First-principles data

indium at the asymmetric Σ9 (111)/(-1-15)[1-10] tilt boundary in face-centered cubic copper, solute on the Cu site 1.0 Å away from the interface plane, boundary area of 1.00 nm² per solute atom by r²SCAN (remark: this method missed its lab check) → E_seg vs. substitutional solute in bulk Cu (E_seg < 0: segregation favored) -0.48 eV